Calculated properties

When YBi3Mo4N12 in C2 is calculated with HSE (remark: doubtful: it includes the strain energy of another functional's geometry), the energy relative to the composition-weighted average of YMoN₃ and BiMoN₃ in their C2/c forms is 5.415 meV atom⁻¹.
When orthorhombic Al₂InAs₃ in Cmc2₁ is calculated with GGA-PBEsol, the cell volume per atom is 24 Å³/atom.
We ran r2SCAN+SOC on the (110) surface of MgPd5Al4 in P4/mmm (8.6 Å film) (remark: doubtful: it includes the strain energy of another functional's geometry) and found that its surface energy is 1.3 J m-2.
We ran GGA-PBEsol on Au substituting for Ni in CoNi in P-6m2 (12.5% Au) and found that its electronic DOS in a window of about ±0.4 eV centered on the Fermi energy is 1.115 states/eV per atom, its electron spin polarization in an energy window around E_F is -71.46 %, its total spin magnetic moment of the cell is 18.44 μ_B and its max. atomic spin moment m_s is 1.783 μ_B.
When trigonal RbGaPH (112̄0) in P3m1 (7.9 Å film) is calculated with r2SCAN+D3(BJ), the conduction band minimum below the vacuum level is 1.9 eV.
When the Vac_B (q = 0) defect in hexagonal YZrB₄ in P6/mmm (24-atom cell, from the pure elements) is calculated with DFT-LDA (remark: doubtful: it includes the strain energy of another functional's geometry), the ΔE_f is 3.5 eV.
We ran r²SCAN on the Si_Ga defect in orthorhombic MnGa₂SbO₈ in Cmmm (1 in 4) (remark: doubtful: the average over energy may be far from the value at the Fermi level itself, and can even change the other way) and found that its electronic DOS in a window of about ±0.4 eV centered on the Fermi energy is 0.197 states/eV per atom.
When a thin film exposing the (112̄0) face of CaNiSi₂ (about 8 Å thick (on the ordered crystal's own axes), with La for the outermost Ca) is calculated with r²SCAN, the work function is 3.5 eV.
When monoclinic Ag₂TeSeS in Cm is calculated with HSE (remark: doubtful: it includes the strain energy of another functional's geometry), the formation energy is 0.0 eV atom⁻¹.
We ran r²SCAN on the Pb_In defect in rhombohedral InGaAl₂O₆ in R3m (1 in 4) (remark: doubtful: the moment doesn't fit the electron count, so bands are partly filled on this k-mesh) and found that its total spin magnetic moment of the cell is 0.875 μ_B and its max. atomic spin moment m_s is 0.174 μ_B.
We ran r²SCAN on the H_N defect in pyrite-type palladium pernitride in Pa3̄ (1 in 32) (remark: doubtful) and found that its substitutional energy is 0.8 eV.
We ran GGA-PBEsol on tetragonal Co₂CuAl₄ (110) in I4/mmm (9.8 Å film) and found that its work function is 4.6 eV.